We ran r2SCAN meta-GGA on monoclinic CdHg$_3$BeSTe$_4$ (Pm) and found that its energy of mixing from Cd4BeSTe4 and Hg4BeSTe4 in the R3m structure is 6.319 meV/atom.